Calculated properties

AuBa2O2Cl (#166), Se_{Cl}, substituted fraction x = 1/7 by HSE06 (remark: doubtful: the k-mesh, or the interpolation on it, may be too coarse) => largest single-site spin moment (m_max) 0.318 Bohr magnetons
Pt-Zn compound PtZn3, thin (100)-oriented layer, t ≈ 8 Å, outermost Pt atoms replaced with Co by HISS => calculated band gap 0.00 eV
ordered Cu2Te0.5Se2.5 (#59), As_{Se} (next to 4 Cu), substituted fraction x = 1/20 by HSE06 => N(E) within ~0.4 eV of EF 0.451 states/eV per atom
Co-Pd compound CoPd7 (#225) by r2SCAN (remark: doubtful) => N(E) within ~0.4 eV of EF 0.944 states/eV per atom, DOS spin polarization near EF -44.41 %
AlGa5N3P3 (#8), neutral Va_{P} (site 1 of 3), 36-atom supercell, referenced to the pure elements by PET-OMat-S (machine-learned potential) => defect formation enthalpy ΔHf 2.25 eV
Ni2CuAl (I4/mmm), Pb substituting for Al, 1 in 8 by PBEsol => N(E) within ~0.4 eV of EF 0.419 states/eV per atom
imiterite (HgAg2S2) (#14), (010) surface plane, slab thickness = 7.9 Å by r2SCAN => calculated direct band gap 0.921 eV
uranium thallium selenide U2TlSe6 (#71) by HSE06 => N(E) within ~0.2 eV of EF 0.078 states/eV per atom, DOS spin polarization near EF 7.47 %, largest single-site spin moment (m_max) 1.941 Bohr magnetons
hafnium titanium oxide Hf2TiO6 (#136) by r2SCAN+D3(BJ) => cell volume per atom 11.7 Å³/atom
Fe-Co-Sn compound Fe2CoSn3 (#65), Pt_{Co}, substituted fraction x = 1/6 by r2SCAN => lattice constant a 5.322 Å, b 9.227 Å, c-axis lattice parameter 4.520 Å, average nearest-neighbor distance at the 10-coordinate dopant site 2.758 Å, relative change in volume per atom 1.343 %
Ba4N2HBr (#166), neutral Va_{Ba} (6-fold site), 32-atom host supercell by HSE06 => calculated widest band gap in the vicinity of the Fermi level 0.911 eV, calculated highest occupied to lowest unoccupied eigenvalue gap 0.427 eV, total magnetization of the cell 2 Bohr magnetons, largest single-site spin moment (m_max) 0.655 Bohr magnetons
Ti-Ta-W compound TiTaW4 (#65), Hf_{Ti}, substituted fraction x = 1/6 by r2SCAN => N(E) within ~0.4 eV of EF 0.680 states/eV per atom
Y-Pd-Ag compound Y2PdAg (#123), (110) surface plane, slab thickness = 9.9 Å by r2SCAN+rVV10 => surface energy 1.22 J m⁻²
Sc2In3Ga3N8 (P3m1), neutral In vacancy (site 3 of 3), 48-atom cell by HSE06 => calculated widest band gap in the vicinity of the Fermi level 0.712 eV, calculated highest occupied to lowest unoccupied eigenvalue gap 0.712 eV, total magnetization of the cell 3 Bohr magnetons, largest single-site spin moment (m_max) 0.752 Bohr magnetons
ordered Hg0.25Zn0.75Se0.25Te0.75 (#156), Bi_{Te} (next to 1 Hg and 3 Zn), substituted fraction x = 1/12 by r2SCAN => calculated highest occupied to lowest unoccupied eigenvalue gap 0.000 eV
Co-Rh-Pt-Al compound Co3RhPt2Al8 (#8) by TM => N(E) within ~0.4 eV of EF 0.399 states/eV per atom
Cu-Al compound Cu3Al (#156), Ga_{Al} (site 1 of 2), dopant: Ga, 12.5% by r2SCAN+SOC (remark: doubtful: the k-mesh, or the interpolation on it, may be too coarse) => N(E) within ~0.4 eV of EF 0.281 states/eV per atom
strontium hafnium telluride Sr2HfTe4 (#55) by TASK => reciprocal of the direction-averaged inverse hole effective mass 0.433 m₀
L12 Cu3Pd, Ir_{Pd}, substituted fraction x = 1/8 by HSE06 => ΔE_sub 1.32 eV
Rh7Co (Fm-3m), Ni substituting for Co, 1 in 4 by vdW-DF (remark: not the ground state; doubtful: it includes the strain energy of another functional's geometry) => ΔE_sub -0.02 eV
Ta-Pd compound TaPd (#129), Bi_{Pd}, substituted fraction x = 1/16 by PBEsol => ΔE_sub 2.28 eV
Ni-Al compound Ni3Al8 (#12), neutral Va_{Ni} (next to 11 Al and 1 Ni), supercell size: 33 atoms, chemical potential limit: Al-rich by HSE06 (remark: doubtful: it includes the strain energy of another functional's geometry) => defect formation enthalpy ΔHf 0.68 eV
Ti3CN2 (#63), (110) surface plane, slab thickness = 8.0 Å by HISS => calculated band gap 0.00 eV
manganese palladium telluride MnPdTe4 (#12), (010) surface plane, slab thickness = 8.0 Å by PBEsol => total magnetic moment per atom 0.53 μ_B/atom
ordered Zr0.4Ti0.6C (#166), neutral O_{i}, 40-atom host supercell by r2SCAN => largest displacement magnitude among host-lattice atoms 0.254 Å
hafnium titanium carbide Hf4Ti4C5 (#160) by HSE06 => N(E) within ~0.4 eV of EF 0.324 states/eV per atom
Ca-Mg-Au-Ga compound Ca2MgAu4Ga3 (#115) by r2SCAN+SOC => N(E) within ~0.4 eV of EF 0.434 states/eV per atom
Co-Pt-Pd compound CoPt9Pd2 (#123), Ru_{Co}, substituted fraction x = 1/4 by vdW-DF2 (remark: not the ground state; doubtful) => total magnetization of the cell 10.88 Bohr magnetons
Ba-Au-Ag-Ga compound Ba2Au3AgGa4 (#21), La_{Ba}, substituted fraction x = 1/6 by HSE06 => N(E) within ~0.4 eV of EF 0.456 states/eV per atom
Fe-Ir-Pt compound FeIr2Pt (#119), (100) surface plane, slab thickness = 7.6 Å by r2SCAN => WF 5.17 eV
Pd8SbP2 (#12) by LDA => N(E) within ~0.4 eV of EF 0.396 states/eV per atom
Cr3CN (#63) by PET-OMat-S (machine-learned potential) (remark: without LO-TO splitting) => maximum zone-center phonon frequency (no LO-TO splitting) 647 cm⁻¹